Simulation summary

At the SCAN level, the point defect P$_\text{Se}$ (2-fold site) in hexagonal ordered Ba$_{1.5}$Sr$_{0.5}$H$_{3}$NSe$_{6}$ in P-6 (1 in 12) (remark: doubtful: it includes the strain energy of another functional's geometry) shows a substitution energy of 0.60 eV. According to GGA-PBE, the (11-20) surface of GaAlNAs in R3m (5.3 Å film) has a surface energy of 0.37 J/m². According to PET-OMat-S (machine-learned potential), monoclinic Pt$_{2}$LiAg$_{3}$H$_{4}$ in C2 (remark: doubtful: the cell and its end members may not have kept one structure) has an energy of mixing from PtAg2H2 and PtLi2H2 in the Immm structure of 1.118 meV/atom. At the LDA level, the point defect In$_\text{Ti}$ in orthorhombic TiRuO$_{4}$ in Cmmm (1 in 4) (remark: doubtful: it includes the strain energy of another functional's geometry) shows a substitution energy of 4.96 eV.